We ran DFT-PBEsol on YCa3O4 (space group I4/mmm) and found that its net magnetic moment is 0.00 μB per atom.

We ran r2SCAN+rVV10 on HfCuTlSe3 (space group Cmcm) and found that its bulk modulus is 46 GPa.

When CrUTiO6 (space group P312) (wavelength: 193) is calculated with HSE06 with independent particles, the absorption coefficient at 193 nm on HSE06's bands is 78.14 per μm, the electronic permittivity by independent particles on HSE06's bands is 4.97 and the Abbe number on HSE06's bands is 20.7.

We ran r2SCAN+U on CdZn3Ni4Pd2Pt2O16 (space group Pmm2) and found that its formation energy is -1.14 eV per atom.

We ran DFT-r2SCAN on Ga5ZnFe2 (space group P4_2/m) and found that its density is 6.94 g/cm³, its energy above competing phases is 31 meV/atom and its cohesive energy is 3.19 eV/atom.

When La6MgIn (space group Fm-3m) is calculated with DFT-r2SCAN, the bulk modulus is 35 GPa.

When NbTa3Li4O12 (space group R3) is calculated with DFT-r2SCAN, the lattice thermal conductivity along a at 300 K by the Boltzmann equation in r2SCAN is 4.28 W/(m K), the lattice thermal conductivity along b at 300 K by the Boltzmann equation in r2SCAN is 4.28 W/(m K), the lattice thermal conductivity along c at 300 K by the Boltzmann equation in r2SCAN is 5.20 W/(m K), the free path beyond which half of the heat is carried at 300 K by the Boltzmann equation in r2SCAN is 23.6 nm, the mean lattice thermal conductivity with one isotope of each element at 300 K by the Boltzmann equation in r2SCAN is 4.60 W/(m K) and the share of the heat-carrying phonons' scattering that is by four-phonon collisions at 300 K by the Boltzmann equation in r2SCAN is 6.2 %.

We ran r2SCAN+U on FeCa4O5 (space group C2/m) and found that its calculated band gap is 2.28 eV.

We ran DFT-r2SCAN on magnesium pyroborate (space group P-1) and found that its lattice thermal conductivity along a at 300 K by the Boltzmann equation in r2SCAN is 12.17 W/(m K), its lattice thermal conductivity along b at 300 K by the Boltzmann equation in r2SCAN is 10.81 W/(m K), its lattice thermal conductivity along c at 300 K by the Boltzmann equation in r2SCAN is 10.35 W/(m K), its free path beyond which half of the heat is carried at 300 K by the Boltzmann equation in r2SCAN is 34.1 nm, its mean lattice thermal conductivity with one isotope of each element at 300 K by the Boltzmann equation in r2SCAN is 11.40 W/(m K) and its share of the heat-carrying phonons' scattering that is by four-phonon collisions at 300 K by the Boltzmann equation in r2SCAN is 8.1 %.

When Mo2O (space group I4_1/amd) is calculated with DFT-r2SCAN, the root-mean-square Fermi velocity is 4.25 10⁵ m/s.

When RhRu3Si4 (space group Im-3m) is calculated with DFT-r2SCAN, the density is 8.60 g/cm³, the energy above competing phases is 115 meV/atom, the cohesive energy is 5.97 eV/atom and the states at Fermi level is 0.42 per eV per atom.

We ran rev-vdW-DF2 on ZnAs2Cl2 (space group P-3m1) and found that its volume is 23.3 Å³ per atom.